PBEsol on r²SCAN geometries run on Sb2Te3, recoiling Te atom, tetradymite structure, bonded to 3 Sb, 140-atom cell at 0 K, at r2SCAN+rVV10's lattice, kicked about 3° off [10-10], 64° from pointing at a bonded neighbour, on a line that passes 1.8 Å from the Sb atom 4.9 Å ahead, one trajectory after a recoil of 8.29 eV (remark: not checked against measurements) finished: max. PE over trajectory frames (perfect lattice taken as zero) = 5.40 eV
r²SCAN molecular dynamics run on Si2N2O, Si recoil, sinoite-type, a > b > c, 3 N + 1 O coordinated site, 200 atoms, T = 0 K, PKA direction [0.15 0.22 -1], 48° off the closest bond, passing 0.8 Å from the N atom 3.1 Å ahead, one run with a 61.6 eV recoil finished: potential energy increase ΔU with respect to the ideal lattice after 3.29 fs = 6.73 eV, potential energy increase ΔU with respect to the ideal lattice after 4.98 fs = 11.04 eV, potential energy increase ΔU with respect to the ideal lattice after 7.36 fs = 15.74 eV, potential energy increase ΔU with respect to the ideal lattice after 11.28 fs = 31.65 eV, potential energy increase ΔU with respect to the ideal lattice after 16.14 fs = 28.51 eV, potential energy increase ΔU with respect to the ideal lattice after 24.57 fs = 26.54 eV